Calculations on CuHg2GaTe4 in P-42m with r2SCAN+rVV10 yield a computed bandgap of 0.00 eV.

Calculations on Sn(NH3)BrCl in Cm with HSE06 hybrid DFT yield a computed bandgap of 3.48 eV.

Experimentally, GaN (P63mc) has a band gap of 3.4 eV (wurtzite, at Γ). With evGW0, we obtain for hexagonal gallium(III) nitride a computed bandgap of 3.64 eV.

With r2SCAN+U, we obtain for SrCuPt2O6 in Cmmm a computed bandgap of 0.23 eV.